Simulation summary

Crystal & System & Functional & Remark & Result \\
\hline
N on Si's site near the interface of SiO2 on the polar faces of 4H-SiC & 0.6 Å into the 4H-SiC from interface 2, the C face, (000-1), of 4H-SiC against SiO2, at a site bonded to 4 C & HSE06 & one site in one model & net spin moment (charge state -3) 0.00 μB; length of the N atom's shortest bond, to C (charge state -3) 1.453 Å; intrinsic atomic orbital (IAO) charge of the N atom (charge state -3) -0.80 e \\
Ga replacing As near the interface between an Al$_{2}$O$_{3}$ overlayer and cation-terminated In$_{0.5}$Ga$_{0.5}$As(001) & cation-terminated In$_{0.5}$Ga$_{0.5}$As(001)/Al$_{2}$O$_{3}$, lower face, interface 2, 0.7 Å inside the In$_{0.5}$Ga$_{0.5}$As, 2 Ga + 2 In site coordination & HSE06 & one site in one model; the defect moves or rebonds away from this site & net spin moment (charge state +2) 0.00 μB; length of the Ga atom's shortest bond, to O (charge state +2) 1.865 Å; intrinsic atomic orbital (IAO) charge of the Ga atom (charge state +2) 0.63 e \\
Si/graphene (one Si atom, pristine free-standing sheet) & at the landing position & rev-vdW-DF2 on r2SCAN+rVV10 geometries & - & net spin moment 2 μB \\
regular Ga atom (as a self-trapping site) near the interface of amorphous SiO2 on amorphous InGaZnO4 & interface 1, depth 5.4 Å into a-InGaZnO$_{4}$, 4 oxygen neighbors & HSE06 & one site in one model & net spin moment (charge state 0) 0.00 μB \\
interstitial O near the interface of monoclinic HfO2(001) on amorphous SiO2 & 2.3 Å into the monoclinic HfO2 from interface 2, bonded to 3 Hf at charge 0, bonded to 3 Hf at charge -2 & HSE06 & one site in one model; the defect moves or rebonds away from this site; its depth differs with its charge & net spin moment (charge state -2) 0.00 μB; length of the O atom's shortest bond, to Hf (charge state -2) 2.017 Å; intrinsic atomic orbital (IAO) charge of the O atom (charge state -2) -0.75 e \\
one Ni interstitial in hydrogenated amorphous silicon carbide, a-SiC:H, at 42% H & charge 0 e, most stable site in each amorphous cell, cell-averaged & r²SCAN & the glass is a bond-switching model & net spin moment 0.0 μB \\
C_i near the a-Al$_{2}$O$_{3}$/a-InGaZn$_{4}$O$_{7}$ interface & 1.8 Å inward from interface 1 in amorphous InGaZn$_{4}$O$_{7}$, bonded to 3 O at q = +4 and to 1 O + 2 Zn at q = 0 & HSE06 & one site in one model; its depth differs with its charge & net spin moment (charge state +2) 0.00 μB; length of the C atom's shortest bond, to O (charge state +2) 1.257 Å; intrinsic atomic orbital (IAO) charge of the C atom (charge state +2) 0.12 e \\
isolated Ir atom dissolved interstitially in an amorphous Si-rich SiN:H dielectric (H atomic fraction 13%) & in charge state 0, mean value across supercells & r²SCAN & the glass is a bond-switching model & net spin moment (at the transition state of migration) 1 μB; distance from Ir to its nearest atom (at the transition state of migration) 1.62 Å; strain energy of the glass (at the transition state of migration) 5.16 eV \\